{"formula": "Ag2CuRhF6", "sg": "P21/c", "xc": "HSE", "calculated least direct gap [eV]": 1.67, "calculated band gap with spin-orbit coupling [eV]": 1.44}
{"formula": "Cu3PtY4", "sg": "Pmm2", "xc": "r²SCAN", "energy of formation [eV/atom]": -0.5}
{"formula": "C14H16ClNO2", "sg": "P21", "xc": "r²SCAN+rVV10", "hole mass (along b) [m_e]": 6.7, "hole mass (at 2° from a) [m_e]": 10}
{"formula": "KCrUO6(NO3)", "sg": "P21/c", "xc": "r²SCAN", "distance to the next valence band [eV]": 0.00}
{"formula": "(NH4)2Fe3(P2O7)2·2H2O", "sg": "P21/c", "xc": "r²SCAN+U+rVV10", "nearest neighbours (H–O) [Å]": 0.98, "nearest neighbours (N–H) [Å]": 1.02, "nearest neighbours (P–O) [Å]": 1.51, "nearest neighbours (Fe–O) [Å]": 2.07}
{"formula": "Tl4NaI5", "sg": "Immm", "xc": "r²SCAN+rVV10", "mean Bader charge (Na) [e]": 0.87, "mean Bader charge (Tl) [e]": 0.58, "mean Bader charge (I) [e]": -0.64}
{"formula": "NiZr2Sb2", "sg": "P63/mmc", "xc": "r²SCAN", "electrons per atom (filled shells, Sb 5p)": 3.7, "band centre from the Fermi level (filled shells, Sb 5p) [eV]": -4.08}
{"formula": "Cr2CaSe4", "sg": "P2/m", "xc": "r²SCAN", "energy above hull [meV/atom]": 32, "cohesive energy [eV/atom]": 3.97, "density [g/cm³]": 4.77}
{"formula": "CuIr2Mg8", "sg": "C2/m", "xc": "r²SCAN", "energy of formation [eV/atom]": -0.2}
{"formula": "Sc2NS", "sg": "P63/mmc", "xc": "r²SCAN", "field gradient Vzz (Sc) [×10²¹ V/m²]": -0.01, "field gradient Vzz (N) [×10²¹ V/m²]": 0.11, "field gradient's asymmetry (N)": 0.00, "quadrupole coupling size (N) [MHz]": 0.056, "highest NQR line (N) [MHz]": 0.042, "field gradient Vzz (S) [×10²¹ V/m²]": 3.12}
{"formula": "GaCu2HoSr2O7", "sg": "Ima2", "xc": "r²SCAN", "remark": "4f levels left out", "energy above hull [meV/atom]": 0.0, "density [g/cm³]": 6.45, "net moment without 4f moments [μB per formula unit]": 0.00}
{"formula": "CuMo4Nb5", "sg": "P4/mmm", "xc": "r²SCAN", "permittivity at 633 nm (ε1)": -5.4, "permittivity at 633 nm (ε2)": 27}